r2SCAN gives LaMg₂Bi₂ (P3̄m1, trigonal) an atomic volume of 30.9 Å3/atom.
HSE06 predicts that Sr2Bi4Ti5O18 (Aea2) has an atomic volume of 12.7 Å3/atom.